Calculated properties

hybrid DFT (HSE06) predicts that scandium cobalt zinc germanide (ScCo2ZnGe2) (#164) has a calculated bandgap of 0.00 eV.